Simulation summary

LDA gives a two-dimensional (2D) nanosheet of TiSn4S5Se5 (remark: doubtful) an E_vac − E_VBM of 6.1 eV. r2SCAN+rVV10 gives Zr2TaSe2S3Te in Cm an atomic volume of 24 A^3/atom.